Computed values

With r2SCAN+rVV10, we obtain for rhombohedral ordered InSe0.5S0.5 [R3m] a formation energy of -0.7 eV per atom.